First-principles data

a single Ti adatom on monolayer WS2 was studied in PBEsol (remark: the same calculation in r2SCAN+rVV10 missed its lab check on barriers; a closer site of lower spin may have been missed; the adatom is metastable, as it's lower once it enters or rearranges the surface; it may sink or react before it hops), where its hopping barrier along the easiest diffusion direction equals 0.736 eV.